DFT results

- Ni<sub>5</sub>Al<sub>3</sub> in Cmmm, Cl substitutional on Ni (Cl<sub>Ni</sub>), Ni site at Wyckoff position 2a, cell with a < b: r²SCAN (remark: not checked against measurements) defect formation energy relative to the lowest-energy Cl site at the Ni-rich limit where a native defect becomes spontaneous 0.81 eV, defect formation energy relative to the lowest-energy Cl site at the Al-rich limit where a native defect becomes spontaneous 0.15 eV, formation energy relative to the most stable Cl site, at the midpoint of the chemical potential range 0.36 eV
- InGaZnO<sub>4</sub> in P2/m, H–Li defect pair (H<sub>i</sub>–Li<sub>Zn</sub>), Ga and Zn ordered in rows, charge +1, spin 1/2, about C1 symmetry, nucleus: O with 2 Ga at 1.97 to 1.98 Å and 1 Li at 2.01 Å, with the most spin: r²SCAN on HSE06 geometries ¹⁷O C<sub>Q</sub> -7.22 MHz, local spin population from Voronoi analysis 0.573 electrons
- 180° domain boundary on (11-20) in wurtzite SiC, armchair IDB, ε<sub>11</sub> = ε<sub>22</sub> = +4% (3 = polar axis): r²SCAN+rVV10 mean Si bond length inside a domain 1.931 Å, mean bond distance around Si atoms at the domain wall 1.924 Å, mean silicon bond length at the transition state of the moving domain wall 1.935 Å
- CH<sub>3</sub>CH<sub>2</sub>CH<sub>2</sub>C adsorbate on γ-phase TiAl(110) with Al termination: optB88-vdW//rev-vdW-DF2 (remark: the same calculation in rev-vdW-DF2 missed its lab check) energy of formation from CH<sub>4</sub>(g) and H<sub>2</sub>(g) 2.55 eV
- Mo(110), with half a layer of O in threefold hollows (2×1), F atom (in F3S; bonded to S; F-S 1.55 Å; one of 2 alike) of reacted SF6 (split into F3S (on O) and 3 × F (on Mo)), coverage 0.89 per nm²: RPBE ΔSCF on r²SCAN+rVV10 geometries (remark: not checked against measurements; other products may be lower) F 1s binding energy shift relative to F bonded to S in gas-phase SF<sub>6</sub> (work function of the adsorbate-free surface added) -2.53 eV
- LiC<sub>6</sub> in P6/mmm, r²SCAN geometry: GGA-PBEsol ρ₀λ product along a (constant mean free path approximation) 9.42 ×10⁻¹⁶ Ω m², c-axis ρ₀λ figure of merit in the constant-mean-free-path approximation 38.9 ×10⁻¹⁶ Ω m², resistivity times electron mean free path (same λ for all states, from the directional mean of the conductivity) 12.6 ×10⁻¹⁶ Ω m²
- Al_i in amorphous In<sub>2</sub>O<sub>3</sub>, +3 charge state, Fermi level at the middle of the gap, averaged over supercells using the most stable site in each: HSE06 on r²SCAN geometries (remark: not checked against measurements; a learned potential made the glass) solution energy referenced to the isolated Al atom -11.62 eV
- β-Si3N4(0001) with 6.0 OH and 6.0 NH per nm², aniline adsorbed, 1.50 nm² cell: transition-state theory on HSE06-D3(BJ)//r²SCAN+rVV10 (remark: not checked against measurements; the slab has a lower form) activation energy for molecular desorption from the Arrhenius equation at 250 °C 0.72 eV, 150 °C rate constant for desorption as the intact molecule, as log10(k/s⁻¹) 8.5, 250 °C rate constant for desorption as the intact molecule, as log10(k/s⁻¹) 10.2, 350 °C rate constant for desorption as the intact molecule, as log10(k/s⁻¹) 11.3, 450 °C rate constant for desorption as the intact molecule, as log10(k/s⁻¹) 12.0
- Br-loss channel forming CI⁻ in DEA to gaseous CBrI: B2GP-PLYP-D3(BJ)//ωB97X-D3(BJ) (remark: not checked against measurements) thermochemical threshold at 0 K 0.96 eV
- Zn–Ba pair (neutral atoms, isolated), energy: CM frame, scattering: classical, potential: repulsive part, state: lowest found: scalar-relativistic PBE0 (remark: not checked against measurements) diffusion cross section at 100 eV 4.66 Å², diffusion cross section at 300 eV 2.90 Å², diffusion cross section at 1000 eV 1.63 Å², diffusion cross section at 3000 eV 0.862 Å²
- amorphous Ga-Zn-O with Ga:Zn = 2:1, Zn atom (neighbours O at 1.92, 1.97, 2.00 and 2.02 Å; nearest metal Zn at 3.08 Å; 4.44 Å from the defect) at an O vacancy (charge +1; the missing O was bonded to 2 Ga and 1 Zn; nearest metals Ga at 1.9 Å, Zn at 2.3 Å, Ga at 2.4 Å, Ga at 2.9 Å and Ga at 3.3 Å): r²SCAN (remark: not checked against measurements; a learned potential made the glass; the isotropic part lacks core polarization; this form is never the stable one in HSE06) isotropic ⁶⁷Zn hyperfine coupling constant 22.9 MHz, ⁶⁷Zn hyperfine principal value (smallest in magnitude) 21.9 MHz, principal ⁶⁷Zn hyperfine coupling constant of intermediate magnitude 22.2 MHz, ⁶⁷Zn hyperfine principal value (largest in magnitude) 24.8 MHz
- mono-Cl-terminated Si(100)-(2×1) (one Cl bonded to each dimer atom), etch step Cl2(g) → Cl (held as an anion, near the surface but with no covalent bond to it) + Cl (on the site's own Si and its neighbour Si), with the surface's Si-Si (the named bond) parted (the first reaction of Cl2 near the Si-Si dimer bond of (*Ge)(*Si)(*SiCl)SiCl; Ge in place of one of the site's Si neighbours), 1.18 nm² slab cell: r²SCAN+rVV10 (remark: this method missed its lab check on barriers; another bond may react more easily) activation barrier relative to the adsorbed state 0.63 eV, energy of the TS referenced to the separated reactants 0.45 eV, reverse activation barrier, E<sub>a</sub>,rev 0.71 eV, overall barrier (largest rise from any state to a later one) 0.63 eV
- the reaction Rh(MeCp)* + H* → Rh* + MeCpH* on Rh(111), MeCpH: 1-methylcyclopentadiene: harmonic transition-state theory on rev-vdW-DF2 (remark: this method missed its lab check on barriers; the saddle is only one stage's, and another may be higher; DFT didn't follow the whole path) 200 °C forward rate constant per site at unit coverages, log10(k/s⁻¹) -0.2, 300 °C forward rate constant per site at unit coverages, log10(k/s⁻¹) 1.9, 400 °C forward rate constant per site at unit coverages, log10(k/s⁻¹) 3.3, log10 k<sub>b</sub> (s⁻¹ per site, unit coverages) at 300 °C 10.0
- amorphous HfO<sub>2</sub> with 6.7 OH per 100 Å² of surface, Mo(C6H6)2 adsorbed, 1.19 nm² surface unit cell, gas-phase pressure of 10 Pa: transition-state theory on optB88-vdW//r²SCAN+rVV10 (remark: not checked against measurements; a structure isn't fully relaxed; one patch of a glass that a learned potential made) log10(equilibrium coverage) of the molecularly adsorbed species at 250 °C, as a fraction of sites and with reactions neglected -1.5
- reaction Ru(acac)3(g) + 24 O3(g) → Ru(s) + 15 CO2(g) + 21/2 H2(g) + 24 O2(g), acac: acetylacetonate: ωB97M(2) with measured sublimation enthalpies (remark: the same calculation in ωB97M-V missed its lab check) enthalpy of reaction at 298 K -93.52 eV
- clean Cu(111), bis(cyclopentadienyl)cobalt adsorbed on a full inhibitor layer of acetic acid (bound by AcOH → C2H3O2* + ½ H2; 6.7 per nm²), in-plane cell area 1.48 nm²: transition-state theory on r²SCAN+rVV10 (remark: not checked against measurements; with estimated vibrations) 150 °C rate constant for desorption as the intact molecule, as log10(k/s⁻¹) 12.5
- the gas-phase dissociative ionization e⁻ + MnCl2 → MnCl + Cl⁺ + 2 e⁻: CCSD(T)//ωB97X-D3(BJ) (remark: not checked against measurements) thermochemical threshold at 0 K 17.40 eV
- a free-standing (100) film of 8 cation layers cut from tetragonal (P42/nmc) Hf0.5Zr0.5O2, indexed on a 3.6 × 3.6 × 5.2 Å cell, Hf and Zr in alternate planes, with 1 H2O taken up on each face per 37 Å² cell: r²SCAN+rVV10 (remark: not checked against measurements; it may have no barrier to the lower form; sensitive to the arrangement of H; only metastable; the k-mesh can miss a band edge) bulk-referenced EA on the higher-vacuum-level side of the slab 3.08 eV, electron affinity measured from the bulk E<sub>C</sub> to the lower of the two surface vacuum levels 2.03 eV
- HfI<sub>4</sub>(ads) on dehydrated amorphous SiO<sub>2</sub>, 1.4 free OH per 100 Å², strained Si exposed, not dissociated, surface concentration 0.69E14 cm-2: r²SCAN+rVV10 (remark: this method missed its lab check; one small patch, and a learned potential made the glass; the surface is metastable, as it has a lower form; at best metastable, as a reacted form is lower in r2SCAN+rVV10) adsorption energy (negative if bound) -1.16 eV
- gas-phase dissociative ionization e⁻ + HfH(NMe2)2 → Hf(NMe2)2⁺ + H + 2 e⁻: PBE0-D3(BJ)//ωB97X-D3(BJ) (remark: not checked against measurements) thermochemical threshold at 0 K 8.65 eV
- one S atom on free-standing monolayer h-BN with a divacancy: RPBE-D3(0) on r²SCAN+rVV10 geometries (remark: r2SCAN+rVV10 missed the one such barrier measured; bonds of the sheet break open; the top is no saddle, but the path's highest minimum; only between two bound sites, not for getting free; leaving the opening costs more; partly strain, at r2SCAN+rVV10's lattice constant) permeation barrier across the sheet relative to the landing site 0.00 eV
- gas-phase dissociative ionization e⁻ + ZnCl2(py) → ZnCl2 + pyridine⁺ + 2 e⁻, py: pyridine: r²SCAN-D4//ωB97X-D3(BJ) (remark: not checked against measurements) thermochemical threshold at 0 K 9.95 eV
- wurtzite Al0.83Sc0.17N with Ga on 50% of the cation sites, stress-free, one quasi-random Ga24Al16Sc8N48 cell: HSE (remark: this method missed its lab check) calculated E<sub>g</sub> (counting any defect levels) 4.17 eV
- wurtzite-type Al<sub>0.75</sub>Sc<sub>0.25</sub>N with gallium substituted on 16.7% of the cation sites, (0001)-oriented film at -1% biaxial strain, single Al<sub>28</sub>Sc<sub>12</sub>Ga<sub>8</sub>N<sub>48</sub> special quasirandom structure: r²SCAN (remark: not checked against measurements) longitudinal acoustic velocity along c (open circuit) 9.01 km s⁻¹
- Si0.5Ge0.5(100)-(2×1), with one H on each dimer atom, etch step (*Ge)2(*SiH)GeH + H2O2(g) → (*Ge)(*SiH)GeH(OH) + *Ge(OH) (H2O2 breaking the Ge-Ge back bond), 1.22 nm² cell: RPBE//r²SCAN+rVV10 (remark: r2SCAN+rVV10 missed its lab check on barriers; a higher saddle may lie on the way; a lower path may exist; a structure isn't fully relaxed; one random arrangement of the alloy; other bonds change too; the etchant has already bound at the start; the saddle may be that of another motion) E<sub>a</sub> from an intermediate 3.15 eV, energy of the TS referenced to the separated reactants 0.83 eV
- Cl–K pair (neutral atoms, isolated), lowest state identified, spin-unrestricted SCF: scalar-relativistic Hartree-Fock (remark: unlike r2SCAN's) N↑ − N↓ at 0.7 Å separation 6, N↑ − N↓ at 1.1 Å separation 2, N↑ − N↓ at 1.5 Å separation 2
- a shorted capacitor of polar (Pca21) HfO2 (001) between Nb(110) electrodes, 8 cation planes thick, bcc Nb strained to fit the film, abrupt single-domain model, polarization counted from cubic fluorite: PBEsol with a finer k-mesh on r²SCAN+rVV10 geometries (remark: the same calculation in r2SCAN+rVV10 missed its lab check; includes any change in the interface's bonding) n-type Schottky barrier for P away from the electrode relative to P toward it -0.20 eV
- tetragonal (P42/nmc) phase of ZrO<sub>2</sub> doped with Ba on 6.25% of cation sites, with 3.12% of the O sites vacant for charge compensation, in-plane lattice fixed to the polar phase's (001) plane at 0% biaxial strain, most stable orientation of this phase, one Zr<sub>30</sub>Ba<sub>2</sub>O<sub>62</sub> special quasirandom structure: HSE06 on r²SCAN+rVV10 geometries (remark: not checked against measurements; the tetragonal cell is distorted, and is tetragonal only on average) calculated E<sub>g</sub> (counting any defect levels) 5.17 eV
- cubic W (tungsten) in Im-3m, Br on a lattice site: PBEsol + defect scattering theory (remark: spin-orbit coupling would change it) residual resistivity increase per at.% of defects, dilute limit 9.04 μΩ cm per at.%
- HfO<sub>2</sub> in the orthorhombic Pbcn structure with 12.5% Al and 12.5% Nb substitution on the cation sublattice, unstressed, disorder represented by a single Hf<sub>24</sub>Al<sub>4</sub>Nb<sub>4</sub>O<sub>64</sub> quasirandom cell: HSE06 on r²SCAN+rVV10 geometries (remark: not checked against measurements) calculated E<sub>g</sub> (counting any defect levels) 4.82 eV
- hydrogenated amorphous silicon, with 10% H (modelled as H12Si108), reaction Si-Si + HF → Si-F + H-Si of one molecule with one Si-Si bond, lowest found in a search over such bonds: r²SCAN on r²SCAN+rVV10 geometries (remark: barely checked against measurements; a learned potential made the glass; some cells of the glass have a lower form; probably about 0.2 eV too low, to judge by coupled cluster on molecules) ΔE‡ (relative to the separated gas molecule and glass) 0.37 eV
- bare TiN(100), C atom (bonded to H, N and 2 C; one of 2 alike) of intact adsorbed SiH3(NiPr2), coverage 0.86 per nm²: r²SCAN ΔSCF on r²SCAN+rVV10 geometries (remark: its lab check passed, but had no case like this; the hole is probably overscreened in this small cell) E<sub>B</sub>(C 1s) (E<sub>F</sub> = 0, calibrated to one experimental line) 286.78 eV